DFT results

formula & symmetry & system & theory & remark & result & experimental value \\
\hline
YSc$_2$Al$_3$N$_6$ & Cm & - & HSE06 & doubtful: it includes the strain energy of another functional's geometry & energy of mixing ΔE$_{mix}$ (reference states: YSc$_5$N$_6$ and YAl$_5$N$_6$, both in space group C2/m) 101.9 meV per atom & - \\
BiSbSe$_3$ & - & two-dimensional (2D) nanosheet & PBE+D3(BJ) & doubtful: it includes the strain energy of another functional's geometry & formation energy -0.28 eV atom⁻¹ & - \\
Sb$_2$S$_3$ & R-3m & - & r2SCAN+rVV10 & - & computed bandgap energy 0.33 eV & Sb2S3 (stibnite, Pnma): band gap 1.72 eV \\
ZnSe & - & film, in (110) orientation,, about 10 Å thick, with O for the outermost Se & HSE06@PBE & - & CBM depth below vacuum 4.55 eV & - \\
ordered Ga$_{0.5}$Al$_{0.5}$N & R-3m & (11-20) slab, 4.4 Å film & LDA & - & work function 4.81 eV & - \\
HfZr$_2$N$_3$ & Immm & (0 1 0) slab, 9.1 Å film & PBEsol & - & work function 2.20 eV & - \\
InGa3TeSe3 & P3m1 & Bi substituting for Te, 1 in 4 & LDA & doubtful & net magnetic moment of the simulation cell (spin only) 0.430 μB; largest local magnetic moment (spin contribution) 0.086 μB & - \\
ordered ZnSe$_{0.5}$Te$_{0.5}$ & P-4m2 & Bi$_{Te}$ center, 1 in 8 & PBEsol & - & substitutional energy 2.06 eV & - \\